rev-vdW-DF2 gives the band of the symmetric C-H stretch of CH2 bonded to two C (mixed with the symmetric C-H stretch of CH2 bonded to C and Si; one mode per cell) at the reacting site after the step O-H* + Si(nPr)Cl3 → O-Si(nPr)Cl2* + HCl on amorphous SiO2 with 4.1 OH/nm² (in-plane cell area of 1.5 nm²) (remark: such values missed their lab check in r2SCAN+rVV10; one small patch, and a learned potential made the glass; the product may have lower forms) a harmonic frequency ω of 2933 cm⁻¹.
rev-vdW-DF2 gives the band of the O-H stretch of hydrogen-bonded OH bonded to two Hf (2 modes per cell) at the reacting site before the step O-H* + MoO2Cl2 → O-MoO2Cl* + HCl on hydroxylated (-111) surface of monoclinic HfO2 with 2.3 terminal OH/nm² and 2.3 bridging OH/nm² (in-plane cell area of 1.3 nm²) (remark: such values missed their lab check in r2SCAN+rVV10) an intensity-weighted mean harmonic frequency of 2947 cm⁻¹.
ωB97X-D3(BJ) gives gaseous RuO2 (name: ruthenium dioxide) a harmonic wave number ν̃ of vibration 1 of 3 in order of increasing energy of 219 cm⁻¹, a harmonic wave number ν̃ of vibration 2 of 3 in order of increasing energy of 1005 cm⁻¹ and a harmonic wave number ν̃ of vibration 3 of 3 in order of increasing energy of 1078 cm⁻¹.
rev-vdW-DF2 gives the band of the Ge-H stretch of GeH bonded to three Ge (one mode per cell) at the reacting site before the step Ge-H* + HfCl4 → Ge-HfCl3* + HCl on Ge(111) with 100% of its topmost atoms present as Ge–H (one H each) (in-plane cell area of 1.2 nm²) a harmonic frequency ω of 1952 cm⁻¹.
HSE06 at r2SCAN's lattice gives B on Ga's site next to F on N's site in wurtzite GaN in P63mc (charge +2, Cs symmetry, local vibrational mode: the 2nd highest of 9) a harmonic frequency ω of 941 cm⁻¹.
rev-vdW-DF2 gives the band of the twist of NH2 bonded to Hf and Si (mixed with the wag of NH2 bonded to Hf and Si; 2 modes per cell) at the reacting site before the step N-HfCl3* + NH3 → N-HfCl2(NH2)* + HCl (earlier: HfCl4 binds at N-H and loses Cl as HCl) on β-Si3N4(0001) functionalized with NH2 at 6.0/nm² and NH at 6.0/nm² (in-plane cell area of 1.5 nm²) (remark: such values missed their lab check in r2SCAN+rVV10) an intensity-weighted mean harmonic frequency of 953 cm⁻¹.
PBEsol at r2SCAN's lattice gives a chlorine substitutional on carbon adjacent to a boron substitutional on carbon in 4H-silicon carbide (4H polytype, charge +2, Cs symmetry, local vibrational mode: the only one, mainly a stretch of Si-B) (remark: may lie within the host's longitudinal optical band) a harmonic frequency ω of 973 cm⁻¹.
r2SCAN gives a hydrogen interstitial defect adjacent to a hydrogen interstitial defect in zincblende gallium arsenide in F-43m, No. 216 (charge 0, Cs but nearly D2d symmetry, local vibrational mode: the highest of 4, mainly a stretch of H-H) a harmonic frequency ω of 4127 cm⁻¹, a harmonic frequency calculated in the 64-atom host supercell with one k-point of 4142 cm⁻¹ and an ω_harm (H → D at both defect H sites) of 2919 cm⁻¹.
ωB97X-D3(BJ) predicts that gaseous SbHF⁻ (singlet, anion of: fluorohydridoantimony) has a harmonic wave number ν̃ of vibration 1 of 3 in order of increasing energy of 492 cm⁻¹, a harmonic wave number ν̃ of vibration 2 of 3 in order of increasing energy of 635 cm⁻¹ and a harmonic wave number ν̃ of vibration 3 of 3 in order of increasing energy of 1865 cm⁻¹.
rev-vdW-DF2 predicts that the band of the umbrella of CH3 bonded to C (one mode per cell) at the reacting site after the step EtSH → SEt* + H* (EtSH dissociates at a bond to H) on pristine Cu(111) slab (in-plane cell area of 0.9 nm²) (remark: such values missed their lab check in r2SCAN+rVV10; the product may have lower forms) has a harmonic frequency ω of 1352 cm⁻¹.
PBEsol predicts that the band of the As-H stretch of AsH2 bonded to Si (one mode per cell) at the reacting site after the step AsH3(g) → AsH2* + H* (at two bonded surface atoms (bare Si and bare Si)) on Si(110) covered with hydrogen except at the reacting site (in-plane cell area of 1.3 nm²) (remark: the product may have lower forms) has a harmonic frequency ω of 2120 cm⁻¹.
HSE06 at r2SCAN's lattice gives a hydrogen interstitial defect in zincblende zinc selenide (charge +1, C3v symmetry, local vibrational mode: the highest of 2, mainly a stretch of Se-H) a harmonic frequency calculated in the 64-atom host supercell with one k-point of 2413 cm⁻¹.
r2SCAN gives interstitial oxygen adjacent to interstitial oxygen in corundum (alumina) (charge 0, C2 symmetry, further mode above the host's phonon bands: the only one, largest on an O with 4 Al as neighbours) (remark: the structure may be metastable in r2SCAN) a harmonic frequency ω of 895 cm⁻¹.
rev-vdW-DF2 predicts that the band of the Zr-F stretch of F bonded to two Zr (mixed with the antisymmetric Zr-F stretch of F bonded to three Zr; skeletal bend at Zr bonded to five F and three O; 6 modes per cell) on fluorinated monoclinic ZrO2(-111), with 18.0 F per nm² (in-plane cell area of 1.3 nm²) (remark: such values missed their lab check in r2SCAN+rVV10; less sure, as it couples to atoms that were held) has an intensity-weighted mean harmonic frequency of 523 cm⁻¹.
rev-vdW-DF2 predicts that the band of the bend of OH bonded to two In (3 modes per cell) on hydroxylated bixbyite In2O3(111) surface with 3.4 bridging OH/nm² (in-plane cell area of 1.8 nm²) (remark: such values missed their lab check in r2SCAN+rVV10) has an intensity-weighted mean harmonic frequency of 742 cm⁻¹.
PBEsol at r2SCAN's lattice gives a nitrogen interstitial defect in wurtzite zinc oxide in P63mc, No. 186 (charge 0, Cs symmetry, local vibrational mode: the highest of 3, mainly a stretch of O-N) (remark: its lab check passed, but had no case like this) a harmonic frequency ω of 1106 cm⁻¹.
HSE06 at r2SCAN's lattice predicts that a hydrogen interstitial defect adjacent to a boron substitutional on silicon in sinoite (disilicon dinitride oxide) (charge 0, C1 symmetry, local vibrational mode: the highest of 2, mainly a stretch of O-H) has a harmonic frequency ω of 3867 cm⁻¹.
r2SCAN gives interstitial O in zinc-blende SiGe in F-43m (an ordered alloy, charge 0, Cs symmetry, local vibrational mode: the highest of 2, mainly a stretch of Si-O) a harmonic frequency ω of 1029 cm⁻¹, a harmonic frequency calculated in the 64-atom host supercell with one k-point of 1028 cm⁻¹, a harmonic LVM frequency with the defect's ¹⁶O replaced by ¹⁸O of 984 cm⁻¹ and a harmonic wavenumber for ²⁸Si → ³⁰Si substitution at a site 1.61 Å from the O atom of the defect of 1022 cm⁻¹.
PBEsol predicts that the band of the symmetric C-H stretch of CH3 bonded to three Ru (one mode per cell) at the reacting site before the step Me* + H* → CH4 (earlier: CH4 dissociates at a bond to H) on pristine Ru(0001) slab (in-plane cell area of 1.0 nm²) (remark: such values missed their lab check in r2SCAN+rVV10) has a harmonic frequency ω of 2588 cm⁻¹.
PBEsol at r2SCAN's lattice gives a hydrogen interstitial defect adjacent to substitutional arsenic in diamond (carbon) (charge 0, C3v symmetry, local vibrational mode: the highest of 2, mainly a stretch of As-H) a harmonic frequency ω of 2683 cm⁻¹.
ωB97X-D3(BJ) predicts that gaseous CClBr⁻ (doublet, anion of: bromochloromethylene) has a harmonic wave number ν̃ of vibration 1 of 3 in order of increasing energy of 201 cm⁻¹, a harmonic wave number ν̃ of vibration 2 of 3 in order of increasing energy of 445 cm⁻¹ and a harmonic wave number ν̃ of vibration 3 of 3 in order of increasing energy of 564 cm⁻¹.
RPBE at r2SCAN's lattice predicts that Sr on Hf's site next to interstitial H in HfZrO4 in Pc (polar orthorhombic phase, Hf and Zr in alternate (001) planes, charge -3, C1 symmetry, local vibrational mode: the 2nd highest of 3) has a harmonic frequency ω of 1248 cm⁻¹.
ωB97X-D3(BJ) gives gaseous AlHCl2⁺ (doublet, cation of: dichlorohydridoaluminium) a harmonic wave number ν̃ of vibration 1 of 6 in order of increasing energy of 149 cm⁻¹, a harmonic wave number ν̃ of vibration 2 of 6 in order of increasing energy of 162 cm⁻¹, a harmonic wave number ν̃ of vibration 3 of 6 in order of increasing energy of 191 cm⁻¹, a harmonic wave number ν̃ of vibration 4 of 6 in order of increasing energy of 436 cm⁻¹, a harmonic wave number ν̃ of vibration 5 of 6 in order of increasing energy of 792 cm⁻¹ and a harmonic wave number ν̃ of vibration 6 of 6 in order of increasing energy of 918 cm⁻¹.